Relaxed structures from a DFT study of an O vacancy near the interface of amorphous La2O3 on amorphous SiO2

They can include metastable forms and reference structures, such as a clean host or a free molecule. Learned potentials proposed many of the starting structures, and made any amorphous part.

A reaction's end (FHLa36O123Si35), relaxed in HSE06:
196
Lattice="11 0 0 0 11 0 0 0 26.0342" pbc="T T T"
O 4.608 5.8 0.014
Si 1.375 3.894 0.057
La 4.903 10.472 0.091
O 5.724 8.141 0.261
O 0.983 8.184 0.31
La 1.332 0.886 0.477
O 7.425 10.807 0.598
La 8.724 3.026 0.79
O 2.729 3.359 0.848
O 9.989 0.409 0.858
O 0.12 3.257 0.852
La 10.329 6.47 0.897
O 3.015 10.504 1.107
La 2.812 7.022 1.395
O 6.094 3.303 1.557
O 8.797 4.955 2.211
O 5.375 10.61 2.442
O 9.454 8.212 2.521
La 7.228 9.005 2.484
O 0.909 6.161 2.579
La 6.454 5.355 2.788
O 8.584 2.054 2.861
O 4.083 5.697 2.938
O 1.283 0.93 2.955
La 10.047 0.053 3.305
La 2.694 3.83 3.331
La 6.327 1.575 3.41
O 2.808 8.309 3.365
La 3.122 10.607 3.474
O 6.317 7.511 4.025
O 4.025 2.217 4.124
La 0.081 7.528 4.215
La 9.542 3.869 4.261
O 7.906 10.243 4.359
O 6.915 4.132 4.556
O 0.936 3.67 4.847
O 0.312 9.773 4.83
La 3.931 7.1 4.96
O 10.1 1.618 5.069
O 3.49 4.883 5.605
O 9.956 5.767 5.647
La 1.246 1.542 5.736
O 6.369 1.504 5.706
O 1.714 7.317 6.049
O 2.931 10.733 6.022
La 7.218 8.548 6.071
La 5.278 3.474 6.166
La 8.436 0.929 6.486
La 1.345 5.111 6.756
O 5.084 8.165 6.905
La 1.238 9.415 7.018
O 8.659 3.057 7.543
O 7.185 10.297 7.626
O 1.385 2.738 7.732
O 10.419 10.856 7.683
La 8.7 5.552 7.753
O 8.553 7.824 7.765
La 4.716 10.542 7.76
O 6.167 4.898 8.077
O 4.887 2.001 8.26
O 10.827 5.21 8.598
O 2.656 9.854 8.734
O 2.833 5.399 8.845
La 4.731 6.792 9.06
La 9.091 9.658 9.136
La 10.458 2.85 9.213
La 6.927 2.887 9.209
La 3.074 2.976 9.365
O 5.047 9.266 9.924
O 8.786 1.338 9.986
O 8.497 4.443 10.093
La 1.052 6.103 10.44
O 10.691 8.244 10.401
O 1.068 3.663 10.735
O 2.616 1.228 10.909
La 2.867 9.877 10.925
O 6.035 6.589 11.095
O 3.126 7.268 11.099
O 8.282 9.809 11.397
O 6.429 2.392 11.535
O 4.067 3.761 11.575
La 6.236 8.845 11.791
La 7.954 5.29 12.071
La 8.427 1.126 12.175
Si 5.324 3.16 12.419
La 1.918 2.59 12.559
La 10.033 8.631 12.562
La 4.177 6.074 12.748
O 10.604 6.196 12.673
O 4.816 10.516 12.814
O 1.236 9.356 12.878
O 10.975 1.376 12.959
O 5.963 4.45 13.141
O 8.818 3.342 13.21
O 1.917 5.046 13.192
O 8.066 7.471 13.326
O 4.65 2.099 13.494
H 2.659 0.086 13.661
Si 0.545 5.594 13.845
O 9.349 10.681 13.917
Si 4.981 0.576 13.986
O 5.619 7.625 13.959
Si 1.787 10.041 14.212
Si 10.49 0.712 14.364
O 6.49 0.467 14.632
Si 7.085 7.666 14.612
Si 9.445 3.449 14.682
O 10.764 4.415 14.662
O 0.933 6.776 14.947
O 2.524 8.876 15.096
O 0.701 10.88 15.101
O 9.924 1.989 15.243
F 4.039 0.45 15.261
O 7.412 9.09 15.329
O 3.526 6.345 15.361
O 8.292 4.071 15.658
O 7.447 6.564 15.745
Si 2.249 7.384 15.658
Si 6.978 10.524 15.889
O 5.673 4.745 16.156
Si 7.27 5.097 16.369
Si 4.269 5.432 16.538
O 8.143 0.268 16.724
O 3.161 4.319 16.916
O 5.738 10.322 16.91
O 2.171 7.47 17.274
O 1.051 2.921 17.751
O 4.528 6.449 17.766
O 7.635 5.098 17.96
Si 8.47 1.107 18.057
O 7.72 2.541 18.134
O 10.062 1.319 18.212
Si 2.464 3.57 18.163
Si 3.421 7.505 18.321
O 4.044 8.97 18.405
Si 5.324 9.936 18.41
O 3.489 2.415 18.615
Si 10.868 2.586 18.806
O 9.844 3.84 18.929
Si 8.221 3.899 18.876
O 6.598 9.178 19.104
O 4.916 0.27 19.233
O 2.07 4.607 19.35
O 7.955 0.361 19.379
Si 3.846 1.342 19.765
O 2.969 7.01 19.77
Si 7.676 9.939 20.044
O 2.513 0.568 20.257
O 0.499 2.25 20.267
O 9.114 9.225 20.272
O 7.694 4.004 20.4
Si 2.614 5.61 20.489
O 4.466 2.213 20.984
Si 1.2 1.038 21.095
O 3.926 4.877 21.077
O 0.413 8.27 21.196
O 0.112 10.857 21.162
Si 10.334 9.459 21.334
O 6.896 10.197 21.424
O 1.582 6.003 21.682
Si 4.459 3.575 21.851
Si 7.516 3.828 21.991
Si 1.42 7.538 22.23
O 2.939 8.152 22.228
O 5.94 3.892 22.359
O 1.739 1.524 22.54
O 8.068 2.391 22.526
O 8.204 5.034 22.8
O 9.636 9.451 22.779
Si 6.37 10.118 22.913
O 4.82 9.721 23.111
O 3.563 3.356 23.184
Si 3.924 8.412 23.461
O 6.442 0.566 23.622
O 0.905 7.801 23.734
O 7.239 9.032 23.724
Si 2.534 2.209 23.777
O 4.928 7.214 23.83
Si 7.599 1.684 23.919
Si 8.82 8.728 23.943
O 9.068 7.153 24.008
Si 8.354 5.71 24.264
O 8.836 0.9 24.629
O 1.421 2.999 24.667
O 3.443 1.372 24.814
O 3.09 8.727 24.826
O 0.998 10.361 24.768
Si 1.385 8.848 24.946
O 7.005 2.738 24.951
O 6.918 6.024 24.978
O 9.228 4.921 25.318
Si 5.563 6.865 25.309
O 9.22 9.334 25.38
La 4.879 3.517 25.738
O 1.377 5.468 25.94
Si 8.859 10.841 25.91
